First-principles data

With PBEsol, we obtain for Ge→Rh substitution (Ge in place of Rh) at the Σ3 (111)[1-10] symmetric tilt GB in CsCl-structure RhAl (Γ = 1/0.61 atoms/nm²) (remark: not checked against measurements; the solute relaxes over 1 Å off that site) a segregation energy from a substitutional site in bulk RhAl (negative if bound) (most stable site) of -1.94 eV.